DFT results

GeKO₅Ru in C2/c by DFT-r2SCAN => E_f -1.53 eV/atom
BaLaMoO4 in I4mm by DFT-r2SCAN => net magnetization 0.00 μB/atom
half-Heusler TiPtGe in F-43m by PBEsol, quasi-harmonic to first order => average linear thermal expansion coefficient at 300 K (PBEsol) 7.1 ×10⁻⁶ K⁻¹, average αL (PBEsol, 300–1000 K) 7.5 ×10⁻⁶ K⁻¹, GGA-PBEsol mean Grüneisen coefficient at 300 K 1.59, PBEsol thermal pressure coefficient at 300 K 3.51 MPa/K
N₂OTa₂ in Pnma by DFT-r2SCAN => average volume per atom 10.0 Å³/atom